First-principles data

Within DD-r2SCAN, Mg on Hf's site next to Ta on Hf's site in HfZrO4 [Pc] (an ordered alloy, in its lowest form at each charge) (remark: not checked against measurements) is found to have a (0/1-) thermodynamic transition level above the valence band edge of 1.40 eV, a pressure coefficient of the (0/-1) transition level relative to the valence band maximum of 3 meV/GPa and a pressure coefficient of the depth of the (0/-1) charge transition level below the conduction band edge of 10 meV/GPa.
Within HSE06 on r2SCAN geometries, an O atom (bonded to 1 In and 2 Ga; 3.72 Å from the defect) (the higher in coupling of 2 such) at interstitial H (charge -1; as a hydroxyl; nearest metals In at 2.4 Å, Ga at 2.6 Å, In at 2.8 Å, Ga at 3.1 Å and Ga at 3.3 Å) in amorphous indium-gallium oxide (1:1 In:Ga) (remark: such values missed their lab check; a learned potential made the glass; metals trap two of the electrons, and in HSE06 such forms are almost never as stable as charge +1) is found to have a ¹⁷O quadrupole coupling constant (C_Q) of 4.90 MHz.
Within PBE0-D3(BJ) on r2SCAN+rVV10 geometries, the reaction Se-Se + H2 → Se-H + H-Se of one molecule with one Se-Se bond in amorphous As2Se3 (lowest found in a search over such bonds) (remark: the same calculation in r2SCAN+rVV10 missed its lab check on reaction energies; a learned potential made the glass) is found to have a reaction energy ΔE referenced to the isolated molecule and the bare glass, negative if favorable of -0.11 eV.
Within r2SCAN+rVV10, a short-circuited TaN(111)/Hf₀.₅Zr₀.₅O₂(001)/TaN(111) capacitor with a polar Pca2_1 film and Ta-terminated electrodes (8 cation planes thick, ordered alloy, rock-salt TaN strained to fit the film, abrupt single-domain model, polarization counted from cubic fluorite, polarized from bottom to top, with one O moved from the film's outermost layer into the electrode at the top interface, one per 79 Å², neutral cell, planes counted from the interface that the polarization points away from) (remark: not checked against measurements; an electrode reconstructed; the defect may be spread over several sites) is found to have a layer-resolved density of states at E_F for cation layer 1 of 0.28 per eV per cation, a layer-resolved density of states at E_F for cation layer 2 of 0.014 per eV per cation, a layer-resolved density of states at E_F for cation layer 3 of 0.0014 per eV per cation and a layer-resolved density of states at E_F for cation layer 5 of 6.3e-05 per eV per cation.
Within HSE, Ge on Si's site next to Ti on Si's site in 4H-SiC [P63mc] (on the hexagonal site of Si and the quasi-cubic site of Si, net spin 0 μB at charge 0 and 1 μB at charge -1) (remark: the pair isn't bound at some charges) is found to have a (0/1-) thermodynamic transition level above the valence band edge of 3.00 eV and a (0/1-) thermodynamic transition level below the conduction band edge of 0.14 eV.
Within r²SCAN, an unsupported (111) film with a thickness of 1.17 nm, made of hafnium(III) nitride (HfN) [Fm3̄m, No. 225] (thickness 9 atomic layers, two Hf-terminated surfaces, T = 300 K, I ∥ [101̄]) (remark: not checked against measurements; magnetic here, unlike the bulk, perhaps spuriously; functionals differ widely on its moments) is found to have a ballistic conductance per unit width G/W of 8.57 G₀/nm, a conductance per unit cross-section in the ballistic limit of 0.567 ×10¹⁵ S/m², a ballistic conductance per area normalized to the bulk value of 0.491, a bulk-normalized conductivity (CRTA, same τ as bulk) of 0.181 and a majority-spin fraction of the ballistic conductance of 46 %.
(Sc, V):HfO₂, antipolar orthorhombic Pbca, Sc/(all cations) = 9.38%, V/(all cations) = 9.38% (zero stress, one Hf₂₆Sc₃V₃O₆₄ special quasirandom structure (SQS)) was studied in HSE06 on r2SCAN+rVV10 geometries (remark: not checked against measurements), where its computed VBM–CBM gap (counting any defect levels) equals 3.10 eV.
the free-molecule process MoCl₅(thf) + e⁻ → MoCl₄(thf)⁺ + Cl⁻ + e⁻ (thf: tetrahydrofuran) was studied in PBE0-D3(BJ)//ωB97X-D3(BJ) (remark: not checked against measurements), where its 0 K thermochemical limit for the reaction equals 6.26 eV.